First-principles data

intermetallic Rh₃Cu₂Ag₂ (space group I4/mmm); PBEsol+DMFT; largest lasting magnetic moment of any d shell in the paramagnetic regime: 0.298 μB; instantaneous d-shell moment (maximum over sites): 1.272 μB; quasiparticle mass renormalization: 1.295
PbMnMgF6 (space group P312); PBEsol+DMFT; largest lasting magnetic moment of any d shell in the paramagnetic regime: 4.912 μB; instantaneous d-shell moment (maximum over sites): 4.921 μB
barium vanadium selenide (BaVSe₃) (space group Pm3̄m); PBEsol+DMFT; largest lasting magnetic moment of any d shell in the paramagnetic regime: 1.248 μB; instantaneous d-shell moment (maximum over sites): 2.156 μB; quasiparticle mass renormalization: 1.761
FeB-type MnB (space group Pnma); PBEsol+DMFT; largest lasting magnetic moment of any d shell in the paramagnetic regime: 1.135 μB; instantaneous d-shell moment (maximum over sites): 2.172 μB; quasiparticle mass renormalization: 2.843